First-principles data

crystal	case	method	remark	result
clean Cu(111)	tetrakis(dimethylamido)hafnium adsorbed on a full inhibitor layer of hexanethiol (bound by HexSH → C6H13S* + ½ H2; 6.1 per nm²), lateral cell area 1.48 nm², under 10 Pa of gas	transition-state theory on rev-vdW-DF2//r2SCAN+rVV10	not checked against measurements; with estimated vibrations	log10 θ_eq of the intact molecule at 250 °C, neglecting reactions -12.3
WSi₂	step along [1-10] on the (110) surface, C11b structure, unreconstructed, one layer high, from the vicinal (2 2 -1) surface with terraces 15.6 Å wide, third lowest-energy edge termination in PBEsol at midway chemical potentials, whose least coordinated atom is W with 5 neighbours, with 1 fewer Si atom per period than the crystal and its terraces would have, for the Si atom with 9 neighbours within 3.13 Å	DFT-PBEsol	-	outward displacement from the bulk position normal to the vicinal surface 0.12 Å; mean signed deviation of bond lengths from their bulk values 0.6 %
ZnO	ruthenium interstitial	G0W0 from r2SCAN + r2SCAN relaxation energies	a lower state may be missing; less sure for a partly filled d or f shell; an unsure finite-size correction; the host's gap may be too narrow; a doubtful quasiparticle; not converged with the cell's size; not checked against measurements	(+3/+2) CTL above the VBM 1.36 eV
the reaction MoO2I2* → MoOI2* + O* on Si-terminated Mo3Si(110)	-	harmonic transition-state theory on RPBE//rev-vdW-DF2	it probably has a faster way to split	200 °C forward rate constant, log10(k/s⁻¹) 6.2; 300 °C forward rate constant, log10(k/s⁻¹) 7.4; 400 °C forward rate constant, log10(k/s⁻¹) 8.3; log10 of the reverse rate constant in s⁻¹ at 300 °C, per site at unit coverages 6.6; log₁₀ of the surface reaction probability per collision from the gas phase at 300 °C 0.0